Computed values

Q: What does harmonic transition-state theory on RPBE//rev-vdW-DF2 give for the reaction CH2C(O)CHCHC(CC)CC* + O* → CH2C(O)CHCC(CC)CC* + OH* on the Ru(10-11) surface?
A: The 200 °C forward rate constant per site at unit coverages, log10(k/s⁻¹) is -8.5, the 300 °C forward rate constant per site at unit coverages, log10(k/s⁻¹) is -4.6, the 400 °C forward rate constant per site at unit coverages, log10(k/s⁻¹) is -1.9 and the log10 of the backward rate constant in site⁻¹ s⁻¹ at 300 °C and unit coverages is 2.0.

Task: estimate the harmonic transition-state theory on r²SCAN+rVV10//rev-vdW-DF2 result for CH2CO(ads) → CHCO(ads) + H(ads) on the Mo(110) surface (remark: the same calculation in rev-vdW-DF2 missed its lab check on barriers).
Answer: log10 of the forward rate constant in s⁻¹ at 200 °C 8.5, log10 of the forward rate constant in s⁻¹ at 300 °C 9.3, log10 of the forward rate constant in s⁻¹ at 400 °C 9.9, log10 of the backward rate constant in site⁻¹ s⁻¹ at 300 °C and unit coverages 2.4 and log10 of the probability of reaction per surface impingement from the gas at 300 °C 0.0